[vdW-DF] Cd3Se4TeZn2 (#8) (remark: doubtful: it includes the strain energy of another functional's geometry): heat of formation = -0.60 eV per atom